At the spin-polarised G0W0 from HSE06 (with r2SCAN+U's spin-orbit coupling added) level, rhombohedral MnBa2B6O12 [R-3] shows a conduction band edge spin splitting (HSE06+G0W0 with SOC) of 0.06 eV, a SOC-corrected G₀W₀ bandgap (HSE06 starting point) of 6.75 eV and an offset of the lowest unoccupied d level above the conduction band edge from HSE06-based G₀W₀ including spin-orbit coupling of 1.65 eV.
At the spin-polarised G0W0 from HSE06 (with r2SCAN+U's spin-orbit coupling added) level, monoclinic CrZnF5 [C2/c] shows a conduction band edge spin splitting (HSE06+G0W0 with SOC) of 1.15 eV, a SOC-corrected G₀W₀ bandgap (HSE06 starting point) of 7.13 eV and an offset of the lowest unoccupied d level above the conduction band edge from HSE06-based G₀W₀ including spin-orbit coupling of 0.00 eV.
At the spin-polarised G0W0 from HSE06 (with r2SCAN+U's spin-orbit coupling added) level, brunogeierite (iron orthogermanate) shows a conduction band edge spin splitting (HSE06+G0W0 with SOC) of 0.00 eV, a SOC-corrected G₀W₀ bandgap (HSE06 starting point) of 2.55 eV and an offset of the lowest unoccupied d level above the conduction band edge from HSE06-based G₀W₀ including spin-orbit coupling of 1.33 eV.
At the spin-polarised G0W0 from HSE06 (with PBEsol+U's spin-orbit coupling added) level, Cr2SiO4 [Fddd] shows a conduction band edge spin splitting (HSE06+G0W0 with SOC) of 0.00 eV, a SOC-corrected G₀W₀ bandgap (HSE06 starting point) of 4.79 eV and an offset of the lowest unoccupied d level above the conduction band edge from HSE06-based G₀W₀ including spin-orbit coupling of 0.58 eV.